Simulation summary

Formula, Space group, Case, Functional, Remark, Result
K2Li4LaAcAs4, No. 12, "biaxial ε_∥ = +0.5%, (001) plane", HISS+SOC, -, theoretical minimum vertical band gap 1.624 eV
SrLa2Se4, Fd-3m, -, r²SCAN+D3(BJ), doubtful: it includes the strain energy of another functional's geometry, formation energy -2.25 eV/atom
Pd10MgZn, No. 12, -, r2SCAN, -, density of states N(E) averaged over approximately E_F ± 0.4 eV 1.056 states/eV per atom
LaYRhGe, No. 38, -, PBEsol, -, theoretical E_gap 0.00 eV
ZrVRu2, No. 225, -, MACE-MPA-0 (machine-learned potential), without LO-TO splitting, highest optical phonon frequency at Γ 225 cm⁻¹
Ba2Ag5BiS6, No. 12, -, PBEsol, -, Θ_D (elastic) 220.2 K
ZrNb2ReS8, No. 156, "biaxial ε_∥ = -1.6%, (0001) plane", HSE06+D3(BJ), -, theoretical E_gap 0.00 eV
RuRh2Al4, No. 65, -, r2SCAN, -, λ 0.317; mean free path l_e of conduction electrons at 300 K 11.02 nm
Cr2FeAl, No. 47, "biaxial ε_∥ = +1.2%, (001) plane", PBEsol, doubtful; without LO-TO splitting, highest optical phonon frequency at Γ 438 cm⁻¹
Be2SSe, No. 115, P = 2 GPa, r2SCAN, without LO-TO splitting, highest optical phonon frequency at Γ 645 cm⁻¹
Sc4Au6LiCu, No. 107, -, r2SCAN, -, formation energy -0.75 eV/atom
HfZrNbTe6, No. 156, "biaxial ε_∥ = +1.6%, (0001) plane", HSE03, -, density of states N(E) averaged over approximately E_F ± 0.2 eV 0.378 states/eV per atom
MgCdSe2, No. 7, -, PBEsol+D3(BJ), doubtful: it includes the strain energy of another functional's geometry, formation energy -0.77 eV/atom
C49 ZrSi2, -, P = 3 GPa, HSE06, without LO-TO splitting, highest optical phonon frequency at Γ 463 cm⁻¹
ZrTiGe2O8, No. 71, -, HSE06, -, longest O–neighbour distance in the first coordination sphere 2.072 Å
NiAu2Sn2, No. 187, -, HSE06, -, formation energy -0.13 eV/atom